{"formula": "Cl_W defect 4.4 Å below the W(110) surface", "xc": "rev-vdW-DF2", "h_Cl above the clean-surface top atomic plane [angstrom]": -4.80, "shift of Cl from its lattice site [angstrom]": 0.51, "Cl–W nearest-neighbour distance [angstrom]": 2.46, "Bader effective charge of Cl [e]": -0.74, "maximum host-atom displacement [angstrom]": 0.08}
{"formula": "host-network oxygen near the interface of a-InGaZnO4 covered by a-SiO2 (model 2)", "case": "3.4 Å into the amorphous InGaZnO4 from interface 2, total charge +1, reaction: O-H → H on another O, sought towards the channel's middle", "xc": "r²SCAN", "remark": "one path at one site in one model; the products have a lower arrangement; not checked against measurements", "reverse activation energy [eV]": 1.05, "ΔE_rxn [eV]": -0.41}
{"formula": "the gas-phase dissociation ZnHMe → ZnH + CH3", "xc": "CCSD(T)//ωB97X-D3(BJ)", "remark": "not checked against measurements", "BDE(0 K) [eV]": 3.23}
{"formula": "amorphous In-Ga-Zn oxide (In:Ga:Zn = 1:1:4)", "case": "O atom (neighbours Zn at 1.87 Å (which has 4 O), Zn at 1.89 Å (4 O), Zn at 1.89 Å (5 O); 1.98 Å from the defect) at an O vacancy (charge +2; the missing O was bonded to 1 Ga and 3 Zn; nearest metals Zn at 1.8 Å, Zn at 2.3 Å, Zn at 2.3 Å, Ga at 2.3 Å and Ga at 3.2 Å), 1 eV broadening, energy scale calibrated to ZnO's measured peak", "xc": "r2SCAN with half a core hole", "remark": "such values missed their lab check; a learned potential made the glass; includes a lasting rearrangement of the glass", "O K-edge absorption onset at a cross section of 0.25 Mb [eV]": 531.22, "O K-edge XAS centroid (528–548 eV) [eV]": 538.63, "X-ray absorption peak energy Ep (O K edge, 1st of 3 peaks) [eV]": 535.7, "O K-edge NEXAFS peak energy (2nd peak out of 3) [eV]": 542.5, "hν at O K-edge XAS peak 3 of 3 [eV]": 545.9}